DFT results

Task: estimate the HSE06 on r2SCAN+rVV10 geometries result for Be-doped monoclinic ZrO2 (P21/c) with Be on 3.12% of cation sites and charge-compensating vacancies on 1.56% of O sites (clamped to the polar phase's (001) plane at 0% biaxial strain, in its own lowest orientation, one quasi-random Zr31BeO63 cell) (remark: not checked against measurements).
Answer: energy relative to the polar Pca21 film -60.1 meV per formula unit

Q: What does r²SCAN give for antipolar orthorhombic Pbca HfO2 with an yttrium cation fraction of 12.5% and a compensating oxygen-vacancy concentration of 3.12% of O sites (clamped to the polar phase's (001) plane at 0% biaxial strain, in its own lowest orientation, one quasi-random Hf28Y4O62 cell) (remark: not checked against measurements)?
A: The energy relative to the polar Pca21 film is -2.4 meV per formula unit.

Task: estimate the r2SCAN+rVV10 result for vacancy-compensated Ca-doped Pca2₁ HfO2, Ca on 6.25% of cation sites and vacancies on 3.12% of O sites (clamped to the polar phase's (111) plane at 0% biaxial strain, in its own lowest orientation, one quasi-random Hf30Ca2O62 cell) (remark: not checked against measurements).
Answer: energy relative to the polar Pca21 film 0.0 meV per formula unit

Task: estimate the LDA result for antipolar orthorhombic (Pbca) ZrO2 with La on 6.25% of the cation sites and Nb on 6.25% of the cation sites (clamped to the polar phase's (001) plane at -2% biaxial strain, in its own lowest orientation, one quasi-random Zr28La2Nb2O64 cell) (remark: not checked against measurements).
Answer: energy relative to the polar Pca21 film -40.9 meV per formula unit

Task: estimate the r²SCAN result for tetragonal (P42/nmc) Hf0.5Zr0.5O2 with La on 12.5% of the cation sites and compensating vacancies on 3.12% of the O sites (clamped to the polar phase's (001) plane at 0% biaxial strain, in its own lowest orientation, one quasi-random Hf14Zr14La4O62 cell) (remark: the same calculation in r2SCAN+rVV10 missed its lab check; the tetragonal cell is distorted, and is tetragonal only on average).
Answer: energy relative to the polar Pca21 film -10.6 meV per formula unit

Task: estimate the r²SCAN result for tetragonal (P42/nmc) ZrO2 with Ga on 12.5% of the cation sites and compensating vacancies on 3.12% of the O sites (clamped to the polar phase's (001) plane at 0% biaxial strain, in its own lowest orientation, one quasi-random Zr28Ga4O62 cell) (remark: the same calculation in r2SCAN+rVV10 missed its lab check; the polar phase is strongly distorted; the tetragonal cell is distorted, and is tetragonal only on average).
Answer: energy relative to the polar Pca21 film -17.0 meV per formula unit

Q: What does GGA-PBEsol give for polar orthorhombic (Pca21) Hf0.5Zr0.5O2 with Ce on 12.5% of the cation sites (clamped to the polar phase's (001) plane at -2% biaxial strain, in its own lowest orientation, one quasi-random Hf14Zr14Ce4O64 cell) (remark: not checked against measurements)?
A: The energy relative to the polar Pca21 film is -23.1 meV per formula unit.

Task: estimate the LDA result for tetragonal (P42/nmc) Hf0.5Zr0.5O2 with Ba on 3.12% of the cation sites and compensating vacancies on 1.56% of the O sites (clamped to the polar phase's (001) plane at 0% biaxial strain, in its own lowest orientation, one quasi-random Zr16Hf15BaO63 cell) (remark: the same calculation in r2SCAN+rVV10 missed its lab check; the tetragonal cell is distorted, and is tetragonal only on average).
Answer: energy relative to the polar Pca21 film 48.2 meV per formula unit

Task: estimate the r2SCAN+rVV10 result for P42/nmc tetragonal Hf0.5Zr0.5O2, Sr on 3.12% of cation sites, compensating O vacancies on 1.56% of O sites (clamped to the polar phase's (111) plane at -3% biaxial strain, in its own lowest orientation, one quasi-random Zr16Hf15SrO63 cell) (remark: this method missed its lab check; the tetragonal cell is distorted, and is tetragonal only on average).
Answer: energy relative to the polar Pca21 film -9.0 meV per formula unit

Task: estimate the r²SCAN result for tetragonal P42/nmc HfO2 with La and Nb substituting 6.25% and 6.25% of the cations, respectively (clamped to the polar phase's (001) plane at -2% biaxial strain, in its own lowest orientation, one quasi-random Hf28La2Nb2O64 cell) (remark: the same calculation in r2SCAN+rVV10 missed its lab check; the tetragonal cell is distorted, and is tetragonal only on average).
Answer: energy relative to the polar Pca21 film 13.6 meV per formula unit

Task: estimate the HSE06 on r2SCAN+rVV10 geometries result for monoclinic (P21/c) ZrO2 with Al on 12.5% of the cation sites and compensating vacancies on 3.12% of the O sites (clamped to the polar phase's (001) plane at -2% biaxial strain, in its own lowest orientation, one quasi-random Zr28Al4O62 cell) (remark: not checked against measurements; the polar phase is strongly distorted).
Answer: energy relative to the polar Pca21 film -39.9 meV per formula unit

Q: What does HSE06 on r2SCAN+rVV10 geometries give for Gd-doped monoclinic ZrO2 (P21/c) with Gd on 12.5% of cation sites and charge-compensating vacancies on 3.12% of O sites (clamped to the polar phase's (111) plane at +2% biaxial strain, in its own lowest orientation, one quasi-random Zr28Gd4O62 cell) (remark: not checked against measurements; the polar phase is strongly distorted; a more distorted form of the stress-free polar phase is lower)?
A: The energy relative to the polar Pca21 film is -9.6 meV per formula unit.

Q: What does r2SCAN+rVV10 give for antipolar orthorhombic (Pbca) ZrO2 with Lu on 6.25% of the cation sites and compensating vacancies on 1.56% of the O sites (clamped to the polar phase's (001) plane at -2% biaxial strain, in its own lowest orientation, one quasi-random Zr30Lu2O63 cell) (remark: not checked against measurements)?
A: The energy relative to the polar Pca21 film is -40.7 meV per formula unit.

Q: What does GGA-PBEsol give for orthorhombic antipolar Hf0.5Zr0.5O2 (space group No. 61, Pbca) containing titanium on 12.5% of its cation sites (clamped to the polar phase's (001) plane at -2% biaxial strain, in its own lowest orientation, one quasi-random Hf14Zr14Ti4O64 cell) (remark: not checked against measurements)?
A: The energy relative to the polar Pca21 film is -31.1 meV per formula unit.

Task: estimate the HSE06 on r2SCAN+rVV10 geometries result for monoclinic HfO2 (P21/c) alloyed with La and Ta at 6.25% and 6.25% of the metal sites, respectively (clamped to the polar phase's (001) plane at +2% biaxial strain, in its own lowest orientation, one quasi-random Hf28La2Ta2O64 cell) (remark: not checked against measurements).
Answer: energy relative to the polar Pca21 film -76.6 meV per formula unit

Task: estimate the LDA result for Er-doped monoclinic ZrO2 (P21/c) with Er on 6.25% of cation sites and charge-compensating vacancies on 1.56% of O sites (clamped to the polar phase's (111) plane at +2% biaxial strain, in its own lowest orientation, one quasi-random Zr30Er2O63 cell) (remark: not checked against measurements).
Answer: energy relative to the polar Pca21 film -2.1 meV per formula unit